Simulation summary

- monoclinic calcium disulfate (CaS$_{2}$O$_{7}$) [C2]: DFT-r2SCAN calculated density 2.43 g/cm^3, decomposition energy (negative if stable) 5 meV/atom, cohesive energy (E$_{coh}$) 4.70 eV atom⁻¹
- inverse spinel cupric ferrite [Imma]: r2SCAN+rVV10 calculated density 5.48 g/cm^3, decomposition energy (negative if stable) 29 meV/atom, cohesive energy (E$_{coh}$) 5.06 eV atom⁻¹; vs measured: CuFe2O4 (spinel): density 5.42 g/cm³ (293 K)
- tetragonal Rb$_{2}$CoF$_{4}$ [I4/mmm]: r2SCAN+U calculated density 4.33 g/cm^3, decomposition energy (negative if stable) -10 meV/atom
- tetragonal Cu$_{2}$ZnCl$_{4}$ [I$\bar{4}$2m]: r2SCAN+rVV10 calculated density 3.81 g/cm^3, decomposition energy (negative if stable) 29 meV/atom, cohesive energy (E$_{coh}$) 3.11 eV atom⁻¹
- CsCrO2 [Pnma]: DFT-r2SCAN calculated density 4.79 g/cm^3, decomposition energy (negative if stable) 147 meV/atom, cohesive energy (E$_{coh}$) 4.35 eV atom⁻¹, density of states at the Fermi level 0.22 per eV per atom
- monoclinic Ca$_{2}$Pt$_{2}$Ge [C2/c]: DFT-r2SCAN calculated density 8.57 g/cm^3, decomposition energy (negative if stable) -37 meV/atom, cohesive energy (E$_{coh}$) 4.91 eV atom⁻¹, density of states at the Fermi level 0.46 per eV per atom
- tetragonal Mn$_{2}$Ni$_{2}$GeSb [P$\bar{4}$m2]: DFT-r2SCAN calculated density 7.41 g/cm^3, decomposition energy (negative if stable) 54 meV/atom, cohesive energy (E$_{coh}$) 3.99 eV atom⁻¹, density of states at the Fermi level 0.41 per eV per atom
- monoclinic LuCuS$_{2}$ [P2$_{1}$/c]: DFT-r2SCAN calculated density 7.06 g/cm^3, cohesive energy (E$_{coh}$) 5.05 eV atom⁻¹
- Rb2FeGaO4 [Pc]: r2SCAN+U calculated density 4.43 g/cm^3, decomposition energy (negative if stable) 26 meV/atom
- triclinic Mg$_{3}$Si$_{4}$O$_{10}$(OH)$_{2}$ [P$\bar{1}$]: r2SCAN+rVV10 calculated density 2.84 g/cm^3, decomposition energy (negative if stable) -16 meV/atom, cohesive energy (E$_{coh}$) 5.87 eV atom⁻¹; vs measured: density 2.8 g/cm³ (talc, given as specific gravity)
- tetragonal ZrNb$_{2}$N [P4/nmm]: DFT-r2SCAN calculated density 7.86 g/cm^3, decomposition energy (negative if stable) 42 meV/atom, cohesive energy (E$_{coh}$) 6.76 eV atom⁻¹, density of states at the Fermi level 0.52 per eV per atom
- KOs2In9 [P6/mmm]: DFT-r2SCAN calculated density 8.14 g/cm^3, cohesive energy (E$_{coh}$) 3.29 eV atom⁻¹, density of states at the Fermi level 0.39 per eV per atom
- tetragonal W$_{5}$Ge$_{3}$ [I4/mcm]: DFT-r2SCAN calculated density 15.62 g/cm^3, decomposition energy (negative if stable) 225 meV/atom, cohesive energy (E$_{coh}$) 6.21 eV atom⁻¹, density of states at the Fermi level 0.50 per eV per atom
- monoclinic SrSi$_{2}$O$_{5}$ [C2/c], no spin: DFT-PBE calculated density 4.23 g/cm^3, cohesive energy (E$_{coh}$) 6.06 eV atom⁻¹
- monoclinic Li$_{2}$TcO$_{3}$ [C2/c]: DFT-r2SCAN calculated density 4.97 g/cm^3, decomposition energy (negative if stable) -65 meV/atom, cohesive energy (E$_{coh}$) 4.99 eV atom⁻¹
- hexagonal VMnB$_{4}$ [P6mm]: DFT-r2SCAN calculated density 5.27 g/cm^3, decomposition energy (negative if stable) 33 meV/atom, cohesive energy (E$_{coh}$) 5.98 eV atom⁻¹, density of states at the Fermi level 0.19 per eV per atom
- KVO2 [P41212]: DFT-r2SCAN calculated density 3.15 g/cm^3, cohesive energy (E$_{coh}$) 5.02 eV atom⁻¹, density of states at the Fermi level 0.03 per eV per atom
- cubic chromous fluoride (CrF$_{2}$) [Im$\bar{3}$m]: r2SCAN+U calculated density 1.92 g/cm^3, decomposition energy (negative if stable) 152 meV/atom; vs measured: CrF2 (monoclinic, P21/c): density 3.79 g/cm³
- orthorhombic holmium scandium oxide (HoScO$_{3}$) [Cmcm]: optB86b-vdW calculated density 7.29 g/cm^3, decomposition energy (negative if stable) 33 meV/atom
- orthorhombic BaPd$_{4}$CuPb$_{3}$ [Cmcm]: DFT-r2SCAN calculated density 10.14 g/cm^3, decomposition energy (negative if stable) 75 meV/atom, cohesive energy (E$_{coh}$) 3.78 eV atom⁻¹, density of states at the Fermi level 0.47 per eV per atom
- triclinic Fe$_{3}$AsO$_{6}$ [P1]: r2SCAN+U calculated density 5.46 g/cm^3
- cubic CrMn [Pm$\bar{3}$m]: DFT-PBE calculated density 7.93 g/cm^3, decomposition energy (negative if stable) 85 meV/atom, cohesive energy (E$_{coh}$) 3.93 eV atom⁻¹, density of states at the Fermi level 1.45 per eV per atom
- monoclinic Cu$_{3}$AuI$_{6}$ [C2/m]: r2SCAN+rVV10 calculated density 6.24 g/cm^3, decomposition energy (negative if stable) 55 meV/atom, cohesive energy (E$_{coh}$) 2.60 eV atom⁻¹
- tetragonal In$_{2}$IBr [P4/mmm]: DFT-PBE calculated density 4.42 g/cm^3, decomposition energy (negative if stable) 23 meV/atom, cohesive energy (E$_{coh}$) 2.39 eV atom⁻¹